{"compound": "2H-AlN", "system": "point defect As_N, total magnetic moment 1 μB for q = +1 and 0 μB for q = 0", "method": "r²SCAN", "remark": "from an extrapolated curve; such barriers missed their lab check, and real ones can be far lower", "classical activation energy for hole capture at charge 0, from the CC diagram [eV]": 0.01}
{"compound": "monoclinic HfO2", "system": "Al_Hf-Al_Hf, spin magnetic moments of 1 and 0 μB in charge states -1 and -2, respectively, metastable in charge state -1", "method": "DD-r2SCAN", "remark": "one charge is never the lowest (negative U); such barriers missed their lab check, and real ones can be far lower", "classical barrier for electron capture at charge state -1 (configuration-coordinate diagram) [eV]": 1.53}
{"compound": "4H-SiC", "system": "Ti_Si-H_i, cubic-like Si lattice site (k), N↑ − N↓ = 1 at charge 0 and 0 at charge -1 (moments in μB), local-minimum but not lowest-energy structure at charge 0", "method": "DD-r2SCAN", "remark": "one charge is never the lowest (negative U); such barriers missed their lab check, and real ones can be far lower", "classical barrier for electron capture at charge state 0 (configuration-coordinate diagram) [eV]": 2.06, "classical activation energy for hole capture at charge -1, from the CC diagram [eV]": 0.30, "Marcus-theory energy barrier to hole capture, initial charge -1 [eV]": 0.09}
{"compound": "beta-Si3N4", "space_group": "P63/m", "system": "Si_N-H_i, at the N site with 3 Si neighbors (average distance 1.74 Å), spin moment 1 μB in the -1 charge state and 0 μB in the -2 charge state, with the -2 charge state in a metastable structure", "method": "r²SCAN", "remark": "one charge is never the lowest (negative U); the pair isn't bound at some charges; such barriers missed their lab check, and real ones can be far lower", "classical barrier for electron capture at charge state -1 (configuration-coordinate diagram) [eV]": 0.01, "Marcus electron-capture barrier, q = -1 [eV]": 0.01, "Marcus-theory energy barrier to hole capture, initial charge -2 [eV]": 1.80}
{"compound": "rutile SnO2", "space_group": "P42/mnm", "system": "point defect Ca_Sn, total magnetic moment 1 μB for q = -1 and 0 μB for q = -2", "method": "DD-r2SCAN", "remark": "the carrier changes its orbital on the way; from an extrapolated curve; such barriers missed their lab check, and real ones can be far lower", "classical activation energy for hole capture at charge -2, from the CC diagram [eV]": 0.08}
{"compound": "cubic diamond (C)", "system": "S_C-H_i, total magnetic moment 0 μB for q = +1 and 1 μB for q = 0", "method": "HISS", "remark": "from an extrapolated curve; such barriers missed their lab check, and real ones can be far lower", "classical barrier for electron capture at charge state +1 (configuration-coordinate diagram) [eV]": 0.92}
{"compound": "baddeleyite (ZrO2)", "system": "point defect Cu_Zr, total magnetic moment 0 μB for q = -1 and 1 μB for q = -2", "method": "HISS", "remark": "the spin is unsure; such barriers missed their lab check, and real ones can be far lower", "classical barrier for electron capture at charge state -1 (configuration-coordinate diagram) [eV]": 2.09, "Marcus electron-capture barrier, q = -1 [eV]": 1.96}
{"compound": "diamond cubic Si", "space_group": "Fd-3m", "system": "Pt on Si's site next to Sb on Si's site, net spin 1 μB at charge 0 and 0 μB at charge -1", "method": "HSE06", "remark": "the spin is unsure; from an extrapolated curve; such barriers missed their lab check, and real ones can be far lower", "classical activation energy for hole capture at charge -1, from the CC diagram [eV]": 0.93}
{"compound": "HfZrO4", "space_group": "Pc", "system": "interstitial N, net spin 1 μB at charge +4 and 0 μB at charge +3, in a metastable form at charge +4", "method": "DD-r2SCAN", "remark": "one charge is never the lowest (negative U); the host also self-traps holes; from an extrapolated curve; such barriers missed their lab check, and real ones can be far lower", "classical activation energy for hole capture at charge +3, from the CC diagram [eV]": 0.09, "Marcus-theory energy barrier to hole capture, initial charge +3 [eV]": 0.10}
{"compound": "beta-Ga2O3", "space_group": "C2/m", "system": "K on Ga's site, on the Ga site with 6 O neighbours at a mean 2.00 Å, net spin 1 μB at charge -1 and 0 μB at charge -2", "method": "HSE06", "remark": "one charge is never the lowest (negative U); the carrier changes its orbital on the way; such barriers missed their lab check, and real ones can be far lower", "classical barrier for electron capture at charge state -1 (configuration-coordinate diagram) [eV]": 0.29, "Marcus electron-capture barrier, q = -1 [eV]": 0.46}
{"compound": "anatase (TiO2)", "system": "point defect Zn_Ti, total magnetic moment 1 μB for q = +1 and 0 μB for q = 0", "method": "HSE06", "remark": "the same atoms are lower as another defect; the host also self-traps holes; from an extrapolated curve; such barriers missed their lab check, and real ones can be far lower", "classical activation energy for hole capture at charge 0, from the CC diagram [eV]": 0.04, "Marcus-theory energy barrier to hole capture, initial charge 0 [eV]": 0.04}
{"compound": "α-Al2O3", "space_group": "R-3c", "system": "Ge_Al-V_O, spin magnetic moments of 0 and 1 μB in charge states +3 and +2, respectively, metastable in charge state +2", "method": "DD-r2SCAN", "remark": "one charge is never the lowest (negative U); the pair isn't bound at some charges; such barriers missed their lab check, and real ones can be far lower", "classical activation energy for hole capture at charge +2, from the CC diagram [eV]": 0.75, "Marcus-theory energy barrier to hole capture, initial charge +2 [eV]": 0.70}